DFT results

Q: What does ωB97M(2) with measured sublimation enthalpies give for the reaction 5/3 AlH3(N(CH3)3)(g) + MoCl5(g) → Mo(s) + 5/3 AlCl3(g) + 5/3 N(CH3)3(g) + 5/2 H2(g) (remark: the same calculation in ωB97M-V missed its lab check)?
A: The ΔH_rxn(298 K) is -5.56 eV.

Q: What does ωB97M(2) with measured sublimation enthalpies give for the reaction Ru(acac)3(g) + 12 O2(g) → Ru(s) + 15 CO2(g) + 21/2 H2(g) (acac: acetylacetonate) (remark: the same calculation in ωB97M-V missed its lab check)?
A: The ΔH_rxn(298 K) is -49.03 eV.